Simulation summary

Crystal; Case; Method; Remark; Result
a-InGaZnO4 (6.9 OH/nm²); "N atom (bonded to 2 C and Sn, and to Ga of the surface; one of 2 alike) of intact adsorbed Sn(NMe2)4, coverage 0.86 per nm²"; HSE06 ΔSCF on r2SCAN+rVV10 geometries; "not checked against measurements; one small patch, and a learned potential made the glass; the surface is metastable, as it has a lower form; at best metastable, as a reacted form is lower"; core-level N 1s binding-energy shift (relative to N bonded to 2 C and Sn in gaseous Sn(NMe2)4) 0.50 eV
reaction Ru(EtCp)(dmpd)* + O* → Ru(dmpd)* + cyclo[C(CH2CH3)(O)CHCHCHCH]* on Ru(10-15); dmpd: 2,4-dimethylpentadienyl; harmonic transition-state theory on optB88-vdW//rev-vdW-DF2; "the same calculation in rev-vdW-DF2 missed its lab check on barriers; the saddle is only one stage's, and another may be higher; a lower path, on which other bonds change too, may exist; the barrier may be far too high, as the path may not begin at the reactant's lowest pose; DFT didn't follow the whole path"; "log10 of the forward rate constant in s⁻¹ (200 °C, per site at unit coverages) -15.5; log10 of the forward rate constant in s⁻¹ (300 °C, per site at unit coverages) -10.6; log10 of the forward rate constant in s⁻¹ (400 °C, per site at unit coverages) -7.1; log10 of the backward rate constant in s⁻¹ (300 °C, per site at unit coverages) -12.0"